{"formula": "BHF2 adsorbed on the W (110) facet", "xc": "r²SCAN+rVV10//rev-vdW-DF2", "remark": "the same calculation in rev-vdW-DF2 missed its lab check on binding energies", "ΔG_ads (harmonic approximation, 200 °C, 10 Pa) [eV]": -0.33, "ΔG_ads (harmonic approximation, 300 °C, 10 Pa) [eV]": -0.08, "ΔG_ads (harmonic approximation, 400 °C, 10 Pa) [eV]": 0.18}
{"formula": "vacancy-compensated Sm-doped Hf0.5Zr0.5O2 in the antipolar Pbca structure, 12.5% Sm on cation sites, 3.12% V_O on O sites", "case": "0 GPa, Hf14Zr14Sm4O62 quasirandom supercell, single configuration", "xc": "r²SCAN+rVV10", "remark": "not checked against measurements", "smallest of the three pseudocubic lattice parameters [Å]": 5.079, "intermediate axis length of the pseudocubic unit cell [Å]": 5.142, "largest pseudocubic lattice parameter [Å]": 5.274}